## Cu6GeMoS8 (F-43m)
r2SCAN meta-GGA results
electron DOS mass m_de: 2.7 m₀
effective density of states in the conduction band at 300 K: 1.1e+20 per cm³
energy separation between the two lowest conduction bands: 0.49 eV
hole mass: 1.9 m₀
density of states effective mass of holes: 4.2 m₀
effective density of states in the valence band at 300 K: 2.1e+20 per cm³